| formula | symmetry | case | theory | remark | result |
|---|---|---|---|---|---|
| InAl4P4Sb | R3m | uniaxial strain ∥ [11-20]: -3% | PET-OMat-S (machine-learned potential) | - | mean atomic volume 23 Å^3/atom |
| Au2In2SnSb | P-4m2 | - | DFT-PBEsol | - | (ρλ)_c 13.07 10⁻¹⁶ Ω m² |
| TaWNb8 | P-1 | - | WC | - | DOS within ~0.4 eV of EF 1.251 states/eV per atom |
| MgNbCu4 | F-43m | - | SevenNet-l3i5 (machine-learned potential) | without LO-TO splitting | highest Γ-point phonon frequency 345 cm⁻¹ |
| In2Sc3P4N | Cm | - | DFT-PBEsol | - | theoretical band gap Eg 0.0 eV |
| TaGe2 | P6222 | at 10 GPa | DFT-r2SCAN | - | DOS within ~0.2 eV of EF 0.340 states/eV per atom |
| CuAgN2C2O2 | C2/m | - | r2SCAN+D3(BJ) | - | electron effective mass m* 1.20 m₀ |
| ScHf2Rh3 | P4/mmm | - | AM05 | - | mean atomic volume 17 Å^3/atom |